Simulation summary

compound; system; functional; remark; activation barrier from the adsorbed reactant [eV]; reverse activation barrier from the separately adsorbed products [eV]
the reaction CH3OH* → CH3O* + H* on Rh(111) precovered with 1.9 (MeCp) per nm²; 1.57 nm² cell; r²SCAN+rVV10//rev-vdW-DF2; "the same calculation in rev-vdW-DF2 missed its lab check on clean surfaces' barriers; the slab's lower magnetic state isn't used"; 0.57; 0.88